PET-MAD-S 1.6 (machine-learned potential) gives SnRuNb6 (space group Pm-3) a volume of 17.8 Å³ per atom.